formula; symmetry; method; result
BaAg; #63; DFT (r2SCAN); "electrons per atom (filled shells, Ba 5p) 6.0; band centre from the Fermi level (filled shells, Ba 5p) -14.48 eV; electrons per atom (filled shells, Ag 4d) 9.9; band centre from the Fermi level (filled shells, Ag 4d) -4.95 eV"
Ba2Cu2VF12; #2; r2SCAN+U; "bulk over shear modulus 2.44; longitudinal sound speed 4.18 km/s; transverse sound speed 2.15 km/s; mean sound speed 2.41 km/s; Debye temperature 301 K; minimum lattice thermal conductivity 0.83 W/(m K)"
Zr3RuIr2; #65; DFT (r2SCAN); "interband ε2 (0.5 eV) 48; interband ε2 (0.75 eV) 31; interband ε2 (1 eV) 20; interband ε2 (1.25 eV) 18; interband ε2 (1.5 eV) 19; interband ε2 (2 eV) 23"
Cm3Si2S8I; #15; DFT (r2SCAN); "mean Bader charge (Cm) 1.92 e; mean Bader charge (Si) 2.73 e; mean Bader charge (S) -1.33 e; mean Bader charge (I) -0.58 e"
CaZnGa; #12; DFT (r2SCAN); "elastic constant (C11) 97.3 GPa; elastic constant (C12) 28.7 GPa; elastic constant (C13) 27.7 GPa; elastic constant (C22) 130 GPa; elastic constant (C23) 25.6 GPa; elastic constant (C33) 107 GPa"
Zr3TiRh4; P4/mmm; DFT (r2SCAN); "interband ε2 (3 eV) 15; interband ε2 (5 eV) 12"
MnCrV4O12; #1; r2SCAN+U; "electrons per atom (filled shells, O 2p) 4.8; band centre from the valence band top (filled shells, O 2p) -4.80 eV"
RbPa(PO4)2; #147; DFT (r2SCAN); "field gradient Vzz (Rb) 5.24 ×10²¹ V/m²; field gradient's asymmetry (Rb) 0.00; quadrupole coupling size (Rb) 16.9 MHz; highest NQR line (Rb) 8.46 MHz; field gradient Vzz (Pa) -19.1 ×10²¹ V/m²; field gradient's asymmetry (Pa) 0.00"